Computed values

Formula; Space group; System; Functional; Remark; Result; experiment
Zr3CoP2; Pnma; -; r²SCAN; -; net spin moment 0.0 μ_B/atom; -
As4S5; P21/m; interstitial Cu; the study of a defect in DD-RSH-CAM (on r2SCAN+rVV10's structures); -; "DD-RSH-CAM donor ionization energy 0.35 eV; defect acceptor level above the VBM (DD-RSH-CAM) 2.60 eV; DD-RSH-CAM depth of the defect's deepest level from the nearer band edge 0.40 eV"; -
LaMgAl4; P6/mmm; -; r²SCAN; -; computed band gap 0.0 eV; -
scheelite-type barium molybdate; I41/a; -; r2SCAN+U+rVV10; -; net spin moment 0.0 μ_B/atom; -
AlGeP; Imm2; -; r2SCAN+rVV10; -; net spin moment 0.0 μ_B/atom; -
Zr4TaAl3(001) surface; I4/mcm; -; r²SCAN; on (001), O next to Zr, H to Al, Ta and Zr; r2SCAN dissociative adsorption energy of H2O (adjacent fragments) -2.87 eV; -
Zr3SnN; Cmcm; (130) surface; r²SCAN; on (130), with the saddle 0.69 eV below the gas; activation barrier Ea for dissociative adsorption of H2O(g) calculated with the r2SCAN functional 0.00 eV; -
Li2Ho2Zn15; R-3m; -; r2SCAN+rVV10; -; mean atomic volume 15 Å3/atom; -
Mg6Se5S; C2/m; -; evGW0 from r2SCAN; -; smallest direct gap from eigenvalue self-consistent GW0 3.92 eV; -
indium(I) tetrafluoroborate(201) surface; Pnma; -; r2SCAN+rVV10; -; surface energy γ 0.2 J m-2; -
rhombohedral Mn5Al8; -; -; r²SCAN; -; net spin moment 0.3 μ_B/atom; -
ZrMo2O8; C2/m; -; vdW-DF-cx; -; "density 4.17 g/cc; formation energy ΔEcp relative to the most competing phases 29 meV per atom"; ZrMo2O8 (monoclinic, C2/c): density = 4.771 g/cm³ (powder, X-ray density, X-ray diffraction)
La7ScNb24O72; Cm; -; r²SCAN; -; net spin moment 0.0 μ_B/atom; -
Zn2BeO3; Imm2; -; HSE; -; computed direct band gap 3.59 eV; -
Rb2ZrTe3; P21/c; -; r²SCAN; -; "density 4.48 g/cc; formation energy ΔEcp relative to the most competing phases -18 meV per atom; atomization energy per atom 3.56 eV per atom"; -
Nd5Te6; C2/m; -; r²SCAN; -; "shear modulus G 27 GPa; modulus of elasticity 68 GPa"; -
Ta3B2; P4/mbm; -; r²SCAN; -; net spin moment 0.0 μ_B/atom; -
Bi4As2Se3; P-3m1; -; rev-vdW-DF2; -; mean atomic volume 28 Å3/atom; -
ordered Mg0.875Hg0.125Ga2Te2Se2; C2; -; HSEsol; -; mean atomic volume 28 Å3/atom; -
Zr5Pb3Sn(10-12) surface; P63/mcm; -; r²SCAN; -; work function Φ 3.8 eV; -
Ag24Mg7CrF48; P-1; -; r²SCAN; the magnetic order is undecided; "maximum magnetic moment on an individual atom 2.17 μ_B; magnetization 0.04 T; magnitude of the spin polarisation of the Fermi-level density of states 100 %; energy gain of the FM state over the most stable alternative spin configuration -21 meV per magnetic atom"; -
Hf3Nb2B6; Cmmm; (081) surface; r²SCAN; -; work function Φ 4.4 eV; -
CaAu3Ga3; P21/m; interstitial He (He_{i}); r²SCAN; -; "binding energy of an extra helium atom to the host lattice -1.36 eV; lattice volume expansion due to a single helium interstitial 12.8 Å^3; net cell magnetic moment change ΔM for one added He atom 0.00 μ_B"; -
Ti3Ge2(111) surface; P4/mbm; -; r²SCAN; -; work function Φ 4.2 eV; -
titanium aluminum carbide 312; P63/mmc; -; r²SCAN; -; {0001} Wulff area fraction 23.3 %; -
lanthanum yttrium sulfide; P21/m; -; r²SCAN; -; "density 4.49 g/cc; formation energy ΔEcp relative to the most competing phases -2 meV per atom; atomization energy per atom 5.86 eV per atom"; -
MgCdTe2; P-4m2; Au on Mg's site; r2SCAN+rVV10, against HSE06's band edges; -; "acceptor transition level relative to the valence band maximum 0.94 eV; ionization energy of the deepest defect level, measured from the nearer band edge 0.94 eV"; -
MnIr5; Cmmm; -; r²SCAN; -; mean atomic volume 14 Å3/atom; -
ScSbTe3; Pnma; neutral Sb vacancy (VSb); r2SCAN+rVV10; -; ΔM_tot per vacancy 0.69 μ_B; -
TbPdAs; Pnma; -; r²SCAN; -; mean atomic volume 19 Å3/atom; -
Zr5Ti7O24; Pc; Ta substituting for Ti (TaTi); the study of a defect (r2SCAN, against HSE06's band edges, with one trapped carrier's self-interaction removed); -; ΔHf of the defect at EF = E_VBM + Eg/2 in its most favorable growth limit -1.14 eV; -
barium magnesium pyrophosphate(011) surface; P21/c; -; r²SCAN; -; surface energy γ 0.8 J m-2; -